Calculated properties

CN₂O₄Pr₂Si (P-1, triclinic), Ca-on-Pr substitution
functional: the study of a defect (r²SCAN, against HSE06's band edges, with one trapped carrier's self-interaction removed)
classical barrier for nonradiative carrier capture: 3.55 eV
acceptor PL peak energy: 3.37 eV
defect formation energy at mid-gap under the most favorable growth conditions: 1.24 eV

AlBC₃₈N₂Si₃₈ (Pm, monoclinic), Sc-on-Si substitution
functional: the study of a defect (r²SCAN, against HSE06's band edges, with one trapped carrier's self-interaction removed)
classical barrier for nonradiative carrier capture: 4.74 eV
acceptor PL peak energy: 2.09 eV
defect formation energy at mid-gap under the most favorable growth conditions: 2.65 eV